Simulation summary

[PET-OMAD-S (machine-learned potential)] tetragonal S2 Sb2 Te1 (space group I4/mmm, No. 139) (remark: without LO-TO splitting): highest phonon wavenumber at q = 0 (without LO–TO splitting) = 286 cm-1
[HSE06+D3] rhombohedral Cl1 H1 S1 Ti1 (space group R3m, No. 160), (0001) in-plane biaxial strain of -0.8%: computed E_g^dir = 2.409 eV, directional harmonic mean hole mass ⟨1/m_h*⟩⁻¹ = 0.896 mₑ, E_strain = 1.829 meV/atom, avg. in-plane stress (+ = tension) = -2.067 GPa
[PBEsol] trigonal ordered Ba0.5Sr0.5Sc2O4 (space group P-31m, No. 162): CBM effective mass = 0.45 mₑ
[r2SCAN] rhombohedral Bi1 Cs4 Na4 Sb3 Tl4 (space group R3m, No. 160): mean atomic volume = 40.2 A^3/atom
[PBEsol] monoclinic Mo1 O5 Zn2 (space group C2, No. 5): directional harmonic mean hole mass ⟨1/m_h*⟩⁻¹ = 1.665 mₑ
[HSE06] rhombohedral BTO (space group R3m, No. 160): computed E_g^dir = 4.119 eV [expt.: BaTiO3 (tetragonal, P4mm): smallest direct gap 3.05 eV (single crystal, 298 K, from k^2 extrapolation, optical absorption edge)]
[mTASK] hexagonal Ba1 C1 F2 Mn1 O3 (space group P6_3/m, No. 176), in the ferromagnetic phase: net magnetic moment μ = 0.63 μB/atom
[LAK] KNbO3 (space group Pm-3m), at 16 GPa: CBM effective mass = 0.42 mₑ
[LDA] tetragonal As1 Au1 Pd1 Sb1 Sr1 (space group P4/nmm, No. 129): computed bandgap = 0.00 eV
[TPSS] Hf3CN2 (space group C2/m), C2/m order with 44% unlike pairs: DOS near E_F (about ±0.4 eV) = 0.249 states/eV per atom
[PET-OMat-S+D3(BJ) (machine-learned potential)] orthorhombic ordered MgS0.25Se0.75 (space group Pmm2, No. 25): mean atomic volume = 24.9 A^3/atom
[PET-OMAD-S (machine-learned potential)] tetragonal vanadium arsenide (VAs) (space group I4_1md, No. 109): elastic stiffness constant C44 = 98.17 GPa, Poisson's ratio (Hill) = 0.247, speed of sound (longitudinal, polycrystalline) = 6.263 km s⁻¹, polycrystalline shear wave velocity = 3.628 km s⁻¹, Debye temperature derived from elastic moduli = 489.9 K